First-principles data

## isolated system of one neutral gold atom and one neutral bismuth atom, lowest electronic state found
scalar-relativistic r²SCAN results
HOMO level at 1 Å separation: -6.69 eV
HOMO level at 1.1 Å separation: -6.37 eV
HOMO level at 1.2 Å separation: -5.65 eV
HOMO level at 1.3 Å separation: -5.04 eV
HOMO level at 1.4 Å separation: -5.27 eV
HOMO level at 1.5 Å separation: -5.52 eV

## Ca-doped polar orthorhombic HfO2 (Pca2₁) with Ca on 3.12% of cation sites and charge-compensating vacancies on 1.56% of O sites, stress-free, one quasi-random Hf31CaO63 cell
HSE06 hybrid DFT results
remark: not checked against measurements
a-axis lattice constant: 5.249 angstrom
b-axis length: 5.038 angstrom
c-axis lattice constant: 5.081 angstrom

## cubic MgO [Fm-3m], in shear on (110) along [1-10], other stresses relaxed
DFT (PBEsol) results
true stress in shear at 1.4% strain: 1.44 GPa
true stress in shear at 3.5% strain: 3.57 GPa
true stress in shear at 7% strain: 6.87 GPa
true stress in shear at 10.5% strain: 9.70 GPa
true stress in shear at 14% strain: 11.9 GPa

## wurtzite GaN with Y on 16.7% of the cation sites, (0001) film at +2% biaxial strain, one quasi-random Ga40Y8N48 cell
r2SCAN meta-GGA results
remark: not checked against measurements
static relative permittivity εr normal to c at constant strain: 11.32
static dielectric constant along c at fixed strain: 13.42

## Si(100)-(2×1), with one H on each dimer atom, Hf(NO3)4 adsorbed, 1.18 nm² cell
r²SCAN+rVV10 results
remark: a lower, reacted state exists
dipole moment change per cell upon adsorption (positive end outward = positive): -0.50 e Å
adsorption-energy ZPE correction: 0.04 eV

## amorphous-phase InGaZnO4, O atom (bonded to 3 In and 1 Zn at 2.08 to 2.16 Å), defect-free, quenched sample 3
r²SCAN with semicore states results
remark: such values missed their lab check; a learned potential made the glass
¹⁷O C_Q: 1.16 MHz

## amorphous oxide with a metal composition of In:Ga:Zn = 1:2:1, In atom (neighbours O at 2.06, 2.07, 2.17 and 2.29 Å; H at 1.77 Å; nearest metal Ga at 3.07 Å; 1.77 Å from the defect) at an O vacancy holding two H (charge 0; as two H on metals; the missing O was bonded to 3 In; nearest metals In at 2.1 Å, In at 2.1 Å, In at 2.1 Å, Ga at 3.2 Å and Zn at 3.7 Å)
HSE06 ΔSCF on r²SCAN geometries results
remark: not checked against measurements; a learned potential made the glass
ΔEB(In 3d) with respect to the pristine-film In average: 0.14 eV

## decomposition of surface-bound CHCHCHCCHCO to surface-bound CCHCHCCHCO and hydrogen adatom on Ir(111)
rev-vdW-DF2 results
remark: this method missed its lab check
ETS − EIS, with the adsorbed reactant as initial state: 0.53 eV

## Rh(CO)(a) → Rh(a) + CO(a) on the RhAl(110) surface terminated by both Al and Rh
harmonic transition-state theory on rev-vdW-DF2 results
remark: this method missed its lab check on barriers
log₁₀ of the forward rate constant kf (s⁻¹) at 200 °C: 8.1
log₁₀ of the forward rate constant kf (s⁻¹) at 300 °C: 8.8
log₁₀ of the forward rate constant kf (s⁻¹) at 400 °C: 9.4
300 °C reverse rate constant per site at unit coverages, log10(k/s⁻¹): 10.4

## GaN (wurtzite), B content 8.33% of cation sites, stress-free, one quasi-random Ga44B4N48 cell
DFT (PBEsol) results
remark: the same calculation in r2SCAN+rVV10 missed its lab check
ion-clamped dielectric constant perpendicular to c: 5.82
ε∞ (E ∥ c): 6.01

## the gas-phase dissociative electron attachment e⁻ + CHF2CF2CH2F → CHF2CF2⁻ + CH2F, parent molecule: 1,1,2,2,3-pentafluoropropane
CCSD(T)//ωB97X-D3(BJ) results
remark: not checked against measurements
thermodynamic energy threshold E_thr at 0 K: 2.44 eV

## Ti(N(CH3)2)Cl adsorbed on Si-terminated C49-TiSi2(021) (axes a < c < b)
r²SCAN+rVV10//rev-vdW-DF2 results
remark: the same calculation in rev-vdW-DF2 missed its lab check
E_form (ref. Ti(s), CH4(g), NH3(g), HCl(g), H2(g)): -1.82 eV